DFT results

- ordered CdSe<sub>0.125</sub>S<sub>0.375</sub>Te<sub>0.5</sub> in P3m1: HSE06 hybrid DFT (remark: doubtful: it includes the strain energy of another functional's geometry) mixing enthalpy with respect to P3m1 Cd<sub>2</sub>STe and P3m1 Cd<sub>2</sub>SeTe -0.176 meV per atom